Computed values

At the PBEsol level, the band of the O-H stretch of weakly hydrogen-bonded OH bonded to Si (one mode per cell) at the reacting site before the step Y-O-H* + HfCl4 → Y-O-HfCl3* + HCl (earlier: YCp3 binds at O-H and loses Cp as CpH, then H2O replaces the grafted group's Cp with OH, releasing CpH (twice)) on (101) surface of α-cristobalite SiO2 with 4.9 Q³ silanols/nm² (1.6 nm² surface cell) (remark: not checked against measurements; one OH had gained or lost an atom beforehand, which the equation doesn't show; rough, from few k-points) shows an infrared intensity (per cell, summed over both in-plane directions) of 590 km/mol.
According to LAK on r2SCAN geometries, an O atom (bonded to 3 In and 1 Zn; 3.00 Å from the defect) at an O vacancy holding one H (charge -1; as H on metal; the missing O was bonded to 2 In, 1 Ga and 1 Zn; nearest metals Ga at 1.6 Å, In at 2.1 Å, In at 2.2 Å, Zn at 2.9 Å and Zn at 3.0 Å) in amorphous In-Ga-Zn oxide (In:Ga:Zn = 3:2:1) (remark: such values missed their lab check; a learned potential made the glass; it may ionize in a larger cell; metals trap two of the electrons, and in HSE06 such forms are almost never as stable as charge +1; the sign means little, as η is near 1) has a quadrupole coupling C_Q of ¹⁷O of 2.40 MHz.
According to PBEsol on HSE06 geometries, the Nb_{Hf}–Ca_{Hf} center in monoclinic hafnia (charge -2, spin 1/2, about C1 symmetry, nucleus: Hf with 7 O at 2.06 to 2.26 Å, 3.44 Å from the atom with the most spin) has a net spin on the atom (in its Voronoi cell) of 0.011 electrons.
According to DD-PBE0 on HSE06 geometries, the V_{Zn}–S_{O} center in wurtzite zinc oxide [P6_3mc] (charge +1, spin 1/2, about C1 symmetry, nucleus: Zn with 3 O at 1.92 to 1.93 Å and 1 S at 2.69 Å, 2.69 Å from the atom with the most spin) has a quadrupole coupling eQVzz/h of ⁶⁷Zn of 45.6 MHz and a net spin on the atom (in its Voronoi cell) of 0.060 electrons.
At the harmonic transition-state theory on optB88-vdW//rev-vdW-DF2 level, MoNBr3(ad) → MoBr3(ad) + N(ad) on β-Mo2N(001) (Mo/N-terminated) (remark: the same calculation in rev-vdW-DF2 missed its lab check on barriers; the barrier may be far too high, as the path may not begin at the reactant's lowest pose; a reactant or product has no intact minimum; further bonds break past the saddle) shows a log10 of the forward rate constant in s⁻¹ (200 °C) of -0.6, a log10 of the forward rate constant in s⁻¹ (300 °C) of 1.7 and a log10 of the forward rate constant in s⁻¹ (400 °C) of 3.4.
According to rev-vdW-DF2, subsurface interstitial N beneath the Mo/Si-terminated tetragonal MoSi2(110) surface (N coverage of 1.9 atoms/nm², most favorable site 2.15 to 4.3 Å beneath the surface) has a largest displacement of a host atom of 0.56 Å and a strain energy of the host lattice of 2.01 eV.
At the r2SCAN+rVV10 level, antipolar orthorhombic (Pbca) HfO2 with La on 3.12% of the cation sites and H on 1.56% of the anion sites (stress-free, one quasi-random Hf31LaO63H cell) (remark: not checked against measurements) shows an energy relative to the polar Pca21 phase of -16.3 meV per formula unit.
According to r²SCAN, H_i in a-InGaSnZnO (In:Ga:Sn:Zn = 2:1:1:2) (charge +1 (hydroxyl), O–Zn bond length 2.08 Å, O–In 2.13 and 2.42 Å, H to next O 1.73 Å) (remark: a learned potential made the glass; this method's wavenumbers just missed their lab check) has a harmonic O-H stretch wavenumber of 3239 cm-1, a O-H bond length of 0.991 Å and a Bader charge of H of 0.62 e.
According to RPBE, C diffusion along the coincidence interface of Cu(111) with N-terminated wurtzite AlN(000-1) (13:9 supercell match, relative rotation 13.9°, with the strain (-2.2% and -2.2%) applied to AlN) (remark: the same calculation in r2SCAN missed its lab check; an idealized interface; the cell's two interfaces act on each other across the thin layer) has an energy of the substitutional C above the most stable state of C there of 0.00 eV and an energy of the interstitial C above the most stable state of C there of 0.05 eV.
At the RPBE//r2SCAN+rVV10 level, the reaction 1/2 H2(g) → H(surface) on H-adsorbed Nb(110) (θ = 13.0 H/nm², initially adsorbate-free surface) (0.92 nm² supercell) (remark: r2SCAN+rVV10 missed its lab check) shows a mean reaction energy (from zero up to this coverage) of -0.80 eV and a mean reaction energy (from 9.8 per nm² up to this coverage) of -0.74 eV.
At the r2SCAN + Landauer transport level, Si at the Σ11 (113)[1-10] symmetric tilt grain boundary in bcc W (substituting for W, 3.0 solute atoms per nm²) (remark: this method missed its lab check on pure metals' clean boundaries; the functionals differ widely on the added resistance; may not be converged) shows a specific resistance added to the clean boundary's of 0.33 fΩ m², a specific resistance of 1.67 fΩ m², a mean electron reflection probability of 58.9 % and a Landauer conductance per area of 0.3522 ×10¹⁵ S/m².
At the PBEsol on HSE06 geometries level, interstitial H (charge -1; 0.4 Å into the amorphous SiO2 from the interface; nearest its centre are H at 0.0 Å, Si at 1.6 Å and Zr at 2.1 Å) in a stack of o-phase Hf0.5Zr0.5O2(100) on an amorphous SiO2 layer (remark: atoms' shifts narrowly missed their lab check; one small model of the interface; the alloy is an ordered stand-in) shows an initial-state O 1s binding-energy shift caused by the defect (one atom 3.3 Å from the defect's centre, the lower in value of 2 sorts there) of -0.77 eV.
According to r2SCAN+rVV10, the etch step (*Ge)(*GeH)2GeH + N2O(g) → (*GeH)2GeH-O-*Ge + N2(g) (N2O inserting O into the Ge-Ge back bond) on Ge(110), with one H on each top Ge atom (1.36 nm² cell) has a zero-point correction to the activation barrier (from the adsorbed state) of -0.09 eV, a zero-point correction to the transition-state energy (relative to the separated reactants) of -0.08 eV, a zero-point correction to the adsorption energy before reaction of 0.01 eV and a zero-point correction to the reaction energy (from the separated reactants to the separated products) of -0.06 eV.
According to harmonic transition-state theory on RPBE//rev-vdW-DF2, the reaction Al(C2H5)2(EtCp)* → Al(C2H5)2* + (EtCp)* on Al/Co-terminated CoAl(110) (remark: an adsorbate's ring lies on the surface, and has nearly left its metal; may include the slab's own magnetism) has a log10 of the forward rate constant in s⁻¹ (200 °C) of 12.7, a log10 of the forward rate constant in s⁻¹ (300 °C) of 13.0 and a log10 of the forward rate constant in s⁻¹ (400 °C) of 13.1.
At the HISS level, a Ga dangling bond with three N back-bonds where Ge replaces the Ga, near the Si3N4/Al0.25Ga0.75N interface on the polar faces (interface 1: metal-face Al0.25Ga0.75N(0001)/Si3N4, 0.6 Å into Al0.25Ga0.75N) (remark: one site in one model; shallow levels aren't counted; the carrier is trapped on other atoms nearby) shows a stable charge with the Fermi level at the VBM of Al0.25Ga0.75N of 2 e and a stable charge with the Fermi level at the CBM of Al0.25Ga0.75N of -1 e.
At the r2SCAN+rVV10 level, a shorted capacitor of polar (Pca21) Hf0.5Zr0.5O2 (001) between Mo(110) electrodes (8 cation planes thick, ordered alloy, bcc Mo strained to fit the film, abrupt single-domain model, polarization counted from cubic fluorite, with Ta in place of the metal of the electrode's first plane at its top interface, polarized toward the top interface) (remark: not checked against measurements) shows an out-of-plane polarization in the film's middle as a share of the bulk's of 94 %.